Crystal  Space group  Case  Functional  Result
CuMoF₆ (copper molybdenum fluoride)  R3̄  -  r2SCAN meta-GGA  mean density of states in a window of roughly ±0.4 eV centred on E_F 0.479 states/eV per atom; spin polarization P close to the Fermi level 99.97 %; largest on-site spin moment 1.308 Bohr magnetons
palmierite-type barium orthovanadate  -  +1% uniaxial strain along [1-100]  LAK  E_onset (α = 10 μm⁻¹) 4.403 eV; R at 589 nm 12.44 %; index of refraction n for 589 nm light 2.090; 589 nm extinction coefficient 0.000; index of refraction n for 193 nm light 2.074; 193 nm extinction coefficient 0.780